First-principles data

Crystal & Symmetry & Case & Theory & Remark & Result \\
\hline
Ta6NbMo & Cmmm & neutral Nb-on-Mo antisite, 32-atom cell & r2SCAN meta-GGA & - & DOS near E_F (about ±0.4 eV) 1.216 states/eV per atom \\
Mn3Ir & Pm-3m & (111)-oriented surface, 6.2 Å thick & rev-vdW-DF2 & doubtful: the cells may be in different spin or electronic states, so their differences needn't come from the stated change & net spin moment 0.50 μB/atom \\
CaScBi2 & R-3m & - & r2SCAN meta-GGA & - & length of lattice vector a 4.365 angstrom; c 22.18 angstrom \\
MgY3Sc3Se8 & R-3m & neutral point defect H_i, 30 atoms/cell & r2SCAN meta-GGA & - & largest displacement of a host atom 0.276 angstrom \\
Fe5Ir & P4/mmm & - & HISS & - & net spin moment 2.65 μB/atom \\
elpasolite Cs2NaYbCl6 & - & point defect Ca_Na, 1 out of 4 & DFT (PBEsol) & doubtful & length of lattice vector a 10.63 angstrom; relative change in mean atomic volume 0.752 % \\
Hf2ZrC3 & I4/mmm & (110) surface, 4.6 Å film & vdW-DF3-opt2 & doubtful & work function φ 3.37 eV \\
LaPd4Se2 & P42/mnm & S substituting for Se, 1 in 8 & r2SCAN meta-GGA & - & length of lattice vector a 7.814 angstrom; c 4.160 angstrom; ⟨d_NN⟩ (dopant site, 6-fold coordination) 2.563 angstrom; relative change in mean atomic volume -0.812 % \\
BaNiGe & Cmce & (001)-oriented surface, 3.9 Å thick & DFT (PBEsol) & - & surface energy σ 1.03 J m⁻² \\
Zn3Hg5Se4Te4 & Cm & - & MS1 & doubtful: it includes the strain energy of another functional's geometry & Zn2SeTe–Hg2SeTe mixing energy (P3m1 endmembers as reference) 13.34 meV/atom \\
CrGaF4 & C2/c & Ge substituting for Ga, 1 in 6 & r2SCAN meta-GGA & - & length of lattice vector a 12.46 angstrom; cell parameter along the b axis 4.923 angstrom; c 5.473 angstrom; ⟨d_NN⟩ (dopant site, 4-fold coordination) 2.127 angstrom; relative change in mean atomic volume 0.561 % \\
HfAuAg & I4mm & neutral H interstitial, 27-atom cell & r2SCAN meta-GGA & - & DOS near E_F (about ±0.4 eV) 0.394 states/eV per atom \\
In3AlSbAs3 & Amm2 & - & r2SCAN meta-GGA & - & mean atomic volume 28.6 Å3/atom \\
CoNi2Sb & P4/mmm & neutral point defect C_i, 32 atoms/cell & SG4 & - & DOS near E_F (about ±0.4 eV) 0.786 states/eV per atom \\
WMoSTe3 & P21/m & atomically thin sheet, 2L & rev-vdW-DF2 & - & computed direct gap E_g,dir 1.128 eV \\
Ti2CrIr & Fm-3m & (110) surface, 6.4 Å film & PET-OMat-S (machine-learned potential) & - & surface energy σ 2.26 J m⁻² \\